Simulation summary

When LiZnPSe4 (I-4, No. 82) is calculated with DFT (LDA), the E_f is -0.47 eV per atom.